Calculated properties

rutile O₂Ti, substitutional ruthenium impurity at the titanium site, spin magnetic moments of 2 and 1 μB in charge states 0 and -1, respectively | r2SCAN (remark: depends on the cell's size; the host also self-traps holes; such energies were too low in their lab check) | vertical emission energy if radiative (hole capture at charge -1) 0.98 eV | vertical photoionization energy (hole release from charge 0) 2.10 eV
alpha-Al₂O₃, substitutional sodium impurity at the aluminum site, spin magnetic moments of 1 and 0 μB in charge states -1 and -2, respectively | r2SCAN (remark: less sure for a partly filled level; such energies were too low in their lab check) | vertical emission energy if radiative (electron capture at charge -1) 5.60 eV | vertical photoionization energy (electron release from charge -2) 6.79 eV | vertical emission energy if radiative (hole capture at charge -2) 0.36 eV | vertical photoionization energy (hole release from charge -1) 1.55 eV